We ran PBEsol on Ba2PbGeF12 [C2/m] (under uniaxial strain of -4.5% in the [010] direction) and found that its energy relative to the unstrained cell is 5.629 meV/atom and its uniaxial stress, positive in tension is -2.282 GPa.
When TiNbC2 [P4/mmm] is calculated with r2SCAN, the formation energy is -0.90 eV per atom.
We ran r2SCAN on a freestanding sheet of HfSe2 (remark: without LO-TO splitting) and found that its highest zone-center phonon frequency is 230 cm⁻¹.
When La3Ni3Bi4 [I-43d] is calculated with PBE, the formation energy is -0.65 eV per atom.
We ran PBE0@PBE on In3Ga3P5As [P3m1] and found that its computed smallest direct gap is 1.419 eV.
When YGa2AlN4 [Pm] is calculated with PET-OMAD-S+D3(BJ) (machine-learned potential), the volume is 12.3 Å³ per atom.
When ScAgHf2O6 [I-42m] is calculated with mBJ (remark: doubtful), the hole mass (harmonic mean over directions) is 1.820 m_e.
When SrVP2 [Cmce] is calculated with PBEsol, the density of states within about 0.4 eV of the Fermi level is 0.597 states/eV per atom.
We ran PBEsol on Sn2Ge3Se2Te3 [Cm] ((001) biaxial strain, ε = -3%) and found that its energy relative to the unstrained cell is 12.29 meV/atom and its mean in-plane stress, positive in tension is -2.072 GPa.
When Ru3NiCuAl3 [Amm2] ((001) biaxial strain, ε = +1%) is calculated with MACE-MPA-0 (machine-learned potential), the volume is 13.3 Å³ per atom.
We ran LDA on MnMgCl2Br2 [C2/m] and found that its largest spin moment on one atom is 4.404 μB.
When hcp Au [P63/mmc] (-1.6% biaxial strain in the (11-20) plane) is calculated with PBE, the lowest optical phonon at the zone centre (negative if imaginary) is 39.06 cm⁻¹.